Simulation summary

| Crystal | Symmetry | Functional | Result |
|---|---|---|---|
| SrBa2Sb2 | P21/c | an independent-particle absorption spectrum (r²SCAN+rVV10, shifted to G0W0's gap) | Δn(ω→0) in the IPA 0.047; spread in the absorption edge across light polarizations 0.20 eV; static refractive index in the independent-particle approximation 2.68; high-frequency dielectric constant ε_∞ in the independent-particle approximation 7.20; calculated blueshift of the optical absorption onset from the electronic band gap 0.08 eV |
| Sn4InTe5(10-14) | R-3m | r²SCAN+rVV10 | WF 4.58 eV |
| Sn4TeSe3 | Pm | r²SCAN+rVV10 | maximum directional lattice thermal conductivity at 300 K from the Boltzmann transport equation with r2SCAN 2.23 W/mK |
| Hf4N(010) | Cmce | r²SCAN+rVV10 | E_surf 2.25 J/m² |
| aluminum monotelluride (AlTe) | R3m | HSE06+D3 | maximum phonon frequency ω_max at Γ (HSE06, no NAC) 457 cm-1; HSE06 Raman efficiency of the most intense line above 50 cm⁻¹ 6340.7 10⁻⁹ per cm and steradian; fraction of the total integrated Raman intensity in the strongest peak (HSE06) 74 %; total Raman dS/dΩ (HSE06, non-LO modes with ω > 50 cm⁻¹) 8559.9 10⁻⁹ per cm and steradian; wavenumber of the most intense Raman band calculated with HSE06 109 cm-1 |
| GaMg2AgTe4 | I-42m | r²SCAN | average volume per atom 32.2 Å^3/atom |
| hexagonal delafossite silver ferrite | - | r²SCAN+U | highest magnetic moment on any atom 4.01 μ_B; magnetisation μ_0M 0.00 T; ferromagnetic stabilization energy relative to the lowest competing magnetic order -13 meV per magnetic atom |
| Ca3SbCl3 | Pm-3m | HSE06 | average volume per atom 30.4 Å^3/atom |